First-principles data

Within LAK on r²SCAN geometries, a Ga atom (bonded to 4 O; 2.77 Å from the defect) at interstitial H (charge +1; as a hydroxyl; nearest metals Ga at 2.4 Å, Ga at 2.8 Å, Ga at 2.8 Å, Zn at 2.8 Å and Ga at 2.9 Å) in amorphous In-Ga-Zn oxide (In:Ga:Zn = 1:2:1) (remark: such values missed their lab check; a learned potential made the glass; includes a lasting rearrangement of the glass) is found to have a quadrupole coupling C_Q of ⁷¹Ga of -6.3 MHz.
An O atom (bonded to 3 In and 1 Ga; 3.83 Å from the defect) at an O vacancy holding two H (charge +2; as one H on metal and a hydroxyl; the missing O was bonded to 1 In and 2 Zn; nearest metals Zn at 1.9 Å, Zn at 2.0 Å, In at 2.1 Å, In at 3.3 Å and Ga at 3.4 Å) in amorphous In-Ga-Zn-O (In:Ga:Zn = 3:1:2) was studied in HSE06 on r²SCAN geometries (remark: such values missed their lab check; a learned potential made the glass), where its quadrupole coupling C_Q of ¹⁷O equals -2.75 MHz.